We ran LDA on Al3As2Sb (P3m1, #156) and found that its harmonic average of the effective mass of holes over crystal directions is 0.235 m0, its Voigt–Reuss–Hill shear modulus is 38.39 GPa, its Young's modulus (Voigt–Reuss–Hill average) is 96.62 GPa, its elastic stiffness c11 is 124.1 GPa and its elastic stiffness c12 is 40.48 GPa.

We ran GGA-PBE on HfSnSi2O8 (I-4m2, #119) and found that its harmonic average of the effective mass of holes over crystal directions is 2.350 m0, its Voigt–Reuss–Hill shear modulus is 94.19 GPa, its Young's modulus (Voigt–Reuss–Hill average) is 243.9 GPa, its elastic stiffness c11 is 362.4 GPa and its elastic stiffness c12 is 52.81 GPa.

We ran GGA-PBE on TiSn2GeO8 (Cmm2) (on the lattice of HfSn2GeO8) and found that its harmonic average of the effective mass of holes over crystal directions is 1.671 m0.

When ScNbO4 (P-4m2, #115) is calculated with vdW-DF2, the harmonic average of the effective mass of holes over crystal directions is 1.345 m0.

We ran LDA+U on TlAgNiF4 (I4mm, #107) and found that its harmonic average of the effective mass of holes over crystal directions is 1.331 m0 and its maximum local spin moment is 1.766 μ_B.

When KLaSn2O6 (P4/mmm, #123) is calculated with PBEsol+U (remark: doubtful), the harmonic average of the effective mass of holes over crystal directions is 1.996 m0.

When Pb2HfSnO6 (P4/mmm, #123) is calculated with LDA (remark: doubtful), the harmonic average of the effective mass of holes over crystal directions is 0.471 m0.

When TaNbO5 (Pm, #6) is calculated with PBEsol+U (remark: doubtful), the harmonic average of the effective mass of holes over crystal directions is 2.030 m0.

When BiAl3O6 (R3, #146) is calculated with GGA-PBE, the harmonic average of the effective mass of holes over crystal directions is 1.908 m0, the Voigt–Reuss–Hill shear modulus is 86.56 GPa, the Young's modulus (Voigt–Reuss–Hill average) is 222.4 GPa, the elastic stiffness c11 is 333.2 GPa and the elastic stiffness c12 is 138.2 GPa.

When cubic BaTiO3 (uniaxially strained by -1.2% along [110]) is calculated with GGA-PBEsol (remark: doubtful), the harmonic average of the effective mass of holes over crystal directions is 1.142 m0.

We ran GGA-PBEsol on BeZn3S4 (P3m1, #156) (-1% biaxial strain parallel to (11-20)) and found that its harmonic average of the effective mass of holes over crystal directions is 0.517 m0, its strain energy is 1.958 meV per atom and its mean in-plane normal stress in the tension-positive convention is -1.584 GPa.

We ran GGA-PBE on ferroelectric LiNbO3 (R3c) (+2% uniaxial strain along [11-20]) (remark: doubtful) and found that its harmonic average of the effective mass of holes over crystal directions is 2.021 m0.

We ran GGA-PBE on GaAlSb2 (Pmn2_1, #31) and found that its harmonic average of the effective mass of holes over crystal directions is 0.076 m0, its Voigt–Reuss–Hill shear modulus is 29.24 GPa, its Young's modulus (Voigt–Reuss–Hill average) is 72.72 GPa, its Poisson's ratio (Voigt–Reuss–Hill average) is 0.243 and its empirical Vickers hardness estimate is 4.416 GPa. In experiments on Al0.5Ga0.5Sb (alloy, F-43m), the Knoop hardness is 335 kgf/mm² (polycrystal).

We ran LDA on YAl2GaO6 (R3, #146) (remark: doubtful) and found that its harmonic average of the effective mass of holes over crystal directions is 2.518 m0.

We ran PBE+U on TiSiO4 (C2, #5) (remark: doubtful) and found that its harmonic average of the effective mass of holes over crystal directions is 1.691 m0.

We ran GGA-PBEsol on GeTi3O8 (Immm, #71) and found that its harmonic average of the effective mass of holes over crystal directions is 1.999 m0.

When Ge2SiN4 (Cc) (+3.38% shear strain between [010] and [001]) is calculated with r²SCAN (remark: doubtful), the harmonic average of the effective mass of holes over crystal directions is 1.374 m0.

We ran mBJ on YAlGa2N4 (I-4, #82) (uniaxially strained by +1.6% along [001]) and found that its harmonic average of the effective mass of holes over crystal directions is 2.023 m0.

We ran r²SCAN on CaLa2S4 (I-42d, #122) and found that its harmonic average of the effective mass of holes over crystal directions is 0.852 m0.

We ran PBE+D3(BJ) on Cd6S3Se2Te (P31m) and found that its harmonic average of the effective mass of holes over crystal directions is 0.210 m0.

When KLaO2 (R-3m, #166) (+1.2% biaxial strain parallel to (10-10)) is calculated with LDA, the harmonic average of the effective mass of holes over crystal directions is 1.534 m0, the strain energy is 2.095 meV per atom and the mean in-plane normal stress in the tension-positive convention is 1.705 GPa.

We ran revPBE on CaGaGeH (P3m1, #156) (+2% biaxial strain parallel to (0001)) and found that its harmonic average of the effective mass of holes over crystal directions is 0.269 m0.

When Cu4In3AlO8 (P2/m, #10) (at 4 GPa) is calculated with SCAN (remark: doubtful), the harmonic average of the effective mass of holes over crystal directions is 3.163 m0.

When K2CaZnF6 (P4/mmm) is calculated with GGA-PBEsol (remark: doubtful), the harmonic average of the effective mass of holes over crystal directions is 1.820 m0.